* excess argon atom in a-WSi₂, averaged over supercells, rate-determining saddle of the easiest path percolating through the periodic cell: r²SCAN (remark: a learned potential made the glass) Ar–host nearest-neighbor distance 2.50 Å, coordination number of Ar 4.3